DFT results

* Bi3SbS2Te4 (Pm), Ge substituting for Sb, 1 in 4: r2SCAN+D3(BJ) lattice constant a 7.257 Å, b-axis length 4.283 Å, unit-cell edge length c 10.36 Å, avg. dopant–NN distance (6 neighbors) 3.060 Å, volume change per atom -0.745 %
* wurtzite-stannite Cu$_2$Se$_4$SiZn, Pb dopant on a Zn site, 1-in-4 replacement: HSE06 lattice constant a 8.032 Å, b-axis length 6.809 Å, unit-cell edge length c 6.511 Å, avg. dopant–NN distance (4 neighbors) 2.902 Å, volume change per atom 3.383 %
* hcp Pd: PBEsol lattice constant a 2.719 Å, unit-cell edge length c 4.559 Å, mass density 12.10 g cm⁻³, mean nearest-neighbor separation 2.719 Å, avg. distance from Pd to its 12 NNs 2.744 Å [observed: Pd (Fm-3m): density = 12.02 g/cm³ (wrought metal)]
* Ga$_3$PtSr (I4mm), Zn dopant on a Pt site, 1-in-5 replacement: r2SCAN lattice constant a 4.367 Å, unit-cell edge length c 10.71 Å, avg. dopant–NN distance (5 neighbors) 2.568 Å, volume change per atom -0.045 %
* CdMg$_3$Te$_6$Zn$_2$ (P1), Sb dopant on a Te site (site 5 of 6), 1-in-24 replacement: HSE06 lattice constant a 4.455 Å, b-axis length 9.055 Å, unit-cell edge length c 10.15 Å, avg. dopant–NN distance (4 neighbors) 2.796 Å, volume change per atom -0.009 %
* AgAlS2 (P3m1), W substituting for Ag, 1 in 9: HSE06 lattice constant a 3.514 Å, unit-cell edge length c 6.895 Å, avg. dopant–NN distance (4 neighbors) 2.565 Å, volume change per atom 0.262 %
* GaPt$_2$Si (P2$_1$/m): r2SCAN lattice constant a 5.583 Å, b-axis length 3.541 Å, unit-cell edge length c 6.256 Å
* Sr3Ca3SnS8 (R-3m), Sb substituting for Ca, 1 in 6: r2SCAN lattice constant a 8.152 Å, unit-cell edge length c 20.49 Å, avg. dopant–NN distance (6 neighbors) 2.811 Å, volume change per atom -0.320 %